{"compound": "thorium mononitride (100) (Fm-3m)/cadmium selenide (11-20) (P63mc)", "method": "r2SCAN+rVV10 with HSE06 band edges", "remark": "this method failed a lab check: a barrier's change between two metals on one substrate", "electron Schottky barrier [eV]": 0.33, "hole Schottky barrier [eV]": 1.13}
{"compound": "interface between copper(111) and lithium phosphate (110)", "method": "r2SCAN+rVV10 with HSE06 band edges", "electron Schottky barrier [eV]": 4.59}
{"compound": "gallium antimonide (110) (F-43m) on a titanium nickel tin (110) (F-43m) substrate", "method": "r2SCAN+rVV10", "W_sep [J m⁻²]": 2.57, "shortest interfacial contact distance [Å]": 2.48, "interfacial dipole [eV]": -0.27}
{"compound": "vanadium disilicide/silicon(110), with segregated Te", "method": "r2SCAN meta-GGA", "specific interfacial energy [J m⁻²]": 1.70}
{"compound": "interface between platinum(001) and tungsten trioxide (010)", "method": "r2SCAN+rVV10 with HSE06 band edges", "electron Schottky barrier [eV]": 0.14}
{"compound": "Cl as an interstitial at the interface of TiSi(010) on Si(110)", "system": "0.8×10¹⁴ per cm²", "method": "r2SCAN meta-GGA", "remark": "another sort of site lies lower; the contact is strongly strained; an idealized interface; this method failed its lab check", "ΔE_seg (bulk Si → interface) [eV]": -1.99, "E_seg (relative to bulk TiSi) [eV]": -3.94}
{"compound": "zirconium disilicide (010) (Cmcm)/neodymium oxyselenide (01-11) (P-3m1)", "method": "r2SCAN+rVV10 with HSE06 band edges", "remark": "this method failed a lab check: a barrier's change between two metals on one substrate; 4f levels left out", "electron Schottky barrier [eV]": 0.44, "hole Schottky barrier [eV]": 2.54}
{"compound": "Au3Cu/gallium antimonide (100)", "method": "r2SCAN meta-GGA", "specific interfacial energy [J m⁻²]": 0.44}
{"compound": "Zn0.125Cd0.875S/ZnSe0.6875Te0.3125, coherently strained to (001)-oriented CdS", "method": "HSE06 + SOC", "ΔEc (ZnSe0.6875Te0.3125 relative to Zn0.125Cd0.875S) [eV]": 0.646, "ΔEv (Zn0.125Cd0.875S relative to ZnSe0.6875Te0.3125) [eV]": -0.986, "calculated band gap of Zn0.125Cd0.875S [eV]": 2.143, "calculated band gap of ZnSe0.6875Te0.3125 [eV]": 1.803}
{"compound": "Cu2SnTe3(121) (Imm2) on a SrGa4O7(100) (C2/c) substrate", "method": "r2SCAN+rVV10", "shortest interfacial contact distance [Å]": 2.13, "interfacial dipole [eV]": -0.96}
{"compound": "aluminum(111) (Fm-3m) on a magnesium silicon nitride (100) (Pna21) substrate", "method": "r2SCAN+rVV10", "remark": "this method failed a lab check: work of separation", "W_sep [J m⁻²]": 1.81}
{"compound": "Pd3B(001) (Pnma) on a cadmium diphosphide (100) (Pna21) substrate", "method": "r2SCAN+rVV10", "shortest interfacial contact distance [Å]": 2.32, "interfacial dipole [eV]": 0.86}